When the ligand transfer F* + HCOOH → HCOO* + HF, which hands HCOO to a top Hf atom (originally bonded to 6 F) on HfF4(100) (cell area 1.52 nm²) is calculated with r2SCAN+rVV10 (remark: the product has a lower form), the length of the O–Hf bond formed in the reaction, in the product geometry is 2.20 angstrom.